Sr2CdAlBi4 (I-4m2) by DFT-PBEsol => DOS within ~0.2 eV of EF 0.250 states/eV per atom
Br3 I3 Ti2 (#6), on the lattice of Zr2I3Br3 by DFT (LDA) => DOS within ~0.2 eV of EF 0.854 states/eV per atom, spin polarization P close to the Fermi level 73.36 %, max. atomic spin moment ms 0.228 μ_B
Al1 Co1 Ge1 Ru1 (#99) by DFT-PBE => DOS within ~0.2 eV of EF 0.359 states/eV per atom, average Fermi velocity 4.191 10⁵ m/s, spin polarization P close to the Fermi level 11.00 %, max. atomic spin moment ms 0.462 μ_B
Mo1 N1 Ti1 (#119) by DFT-PBE => DOS within ~0.2 eV of EF 0.566 states/eV per atom
PtTe (R-3m) by DFT-PBEsol => DOS within ~0.2 eV of EF 0.488 states/eV per atom, average Fermi velocity 8.016 10⁵ m/s
HfVN2 (R-3m) by DFT-PBEsol => DOS within ~0.2 eV of EF 0.462 states/eV per atom, average Fermi velocity 4.473 10⁵ m/s
C2 Hf1 Ta1 (#166) by DFT-r2SCAN => DOS within ~0.2 eV of EF 0.213 states/eV per atom
C3 Hf2 N1 Zr2 (#160), +3% uniaxial strain along [0001] by AM05 => DOS within ~0.2 eV of EF 0.174 states/eV per atom
Al2 Ba3 Hf3 (#115), at 1.5 GPa by WC => DOS within ~0.2 eV of EF 1.212 states/eV per atom
Fe2 Ga1 In1 O6 (#164), spins ferromagnetic by DFT-PBEsol => DOS within ~0.2 eV of EF 0.600 states/eV per atom, spin polarization P close to the Fermi level -83.27 %, max. atomic spin moment ms 2.311 μ_B
CrMoB2 (I-4m2) by DFT-PBEsol => DOS within ~0.2 eV of EF 0.543 states/eV per atom
Ni1 Si1 (#194), started as NiAs type by DFT-PBE => DOS within ~0.2 eV of EF 0.447 states/eV per atom, average Fermi velocity 7.049 10⁵ m/s, Hill shear modulus 44.55 GPa, Young's modulus E in the Hill approximation 122.5 GPa, total energy with respect to the P213 structure 1.73 meV/atom, νH 0.375; vs measured: Ni1 Si1 (Pnma): Young's modulus = 132 GPa (average for polycrystalline thin film)
CoCdB2 (Amm2) by DFT-PBEsol => DOS within ~0.2 eV of EF 0.547 states/eV per atom, average Fermi velocity 2.966 10⁵ m/s
Ag1 Fe1 (#65) by DFT-PBEsol => DOS within ~0.2 eV of EF 0.845 states/eV per atom, average Fermi velocity 3.785 10⁵ m/s, max. atomic spin moment ms 2.760 μ_B
TaWN2 (Pmm2) by DFT-PBEsol => DOS within ~0.2 eV of EF 0.388 states/eV per atom
B1 Fe1 S3 (#167) by DFT-PBE => DOS within ~0.2 eV of EF 0.496 states/eV per atom
C5 Nb2 Ta2 V1 (#44) by DFT-PBE => DOS within ~0.2 eV of EF 0.414 states/eV per atom
Hf1 N4 Si1 Zr2 (#25) by DFT-PBEsol => DOS within ~0.2 eV of EF 0.232 states/eV per atom
Al1 C1 Hf1 Ta1 (#164), on the lattice of TiTaAlC by DFT-PBEsol => DOS within ~0.2 eV of EF 0.317 states/eV per atom
SrMg4Si3 (P4/mmm) by DFT-PBE => DOS within ~0.2 eV of EF 0.184 states/eV per atom
Fe2 Ni1 Pd1 Pt2 (#8), +2.4% uniaxial strain along [100] by DFT-PBE => DOS within ~0.2 eV of EF 0.841 states/eV per atom, spin polarization P close to the Fermi level -53.26 %, max. atomic spin moment ms 2.966 μ_B
Ir3 Rh1 (#12), +1.12% shear strain between [100] and [010] by DFT-r2SCAN => DOS within ~0.2 eV of EF 0.923 states/eV per atom
Ge1 Si1 Zr2 (#47) by DFT-PBE => DOS within ~0.2 eV of EF 0.426 states/eV per atom, average Fermi velocity 3.936 10⁵ m/s
C2 V1 Zr1 (#12), +1.6% uniaxial strain along [100], other dimensions held by DFT-PBE => DOS within ~0.2 eV of EF 0.458 states/eV per atom, strain energy 3.689 meV/atom, σ (uniaxial, tension positive) 6.813 GPa
Hg2 Pb1 S4 Sn1 (#65) by DFT-PBEsol => DOS within ~0.2 eV of EF 0.244 states/eV per atom
Sb1 Sn5 (#8) by DFT-PBE => DOS within ~0.2 eV of EF 0.517 states/eV per atom
TaRu3C4 (Cmmm) by DFT-PBE => DOS within ~0.2 eV of EF 0.647 states/eV per atom
Cr1 N4 Ti3 (#12) by optB86b-vdW => DOS within ~0.2 eV of EF 0.361 states/eV per atom, spin polarization P close to the Fermi level -31.68 %, max. atomic spin moment ms 1.479 μ_B
La2ScTiO6 (P4/mmm), at 8 GPa by RPBE => DOS within ~0.2 eV of EF 0.383 states/eV per atom, spin polarization P close to the Fermi level 28.73 %
C1 Ga4 (#215), at 6 GPa by SCAN => DOS within ~0.2 eV of EF 0.291 states/eV per atom
As3 Cu1 Sn4 (#187), on the lattice of CuCd4As3 by PBE+D3 => DOS within ~0.2 eV of EF 0.505 states/eV per atom
C1 Mo3 N1 Ta1 (#8), +0.75% biaxial strain in the (001) plane by DFT (LDA) => DOS within ~0.2 eV of EF 0.582 states/eV per atom